We ran r2SCAN on ruarsite (RuAsS) in P21/c and found that its bulk/shear modulus ratio is 1.44, its longitudinal sound velocity v_L is 6.70 km/s, its transverse speed of sound is 4.02 km/s, its average sound velocity is 4.45 km/s, its T_Debye is 523 K and its minimum lattice contribution to the thermal conductivity is 1.3 W/m·K.
When monoclinic CuLi4NpO6 in C2 is calculated with r2SCAN, the ΔH_f is -2.27 eV atom⁻¹.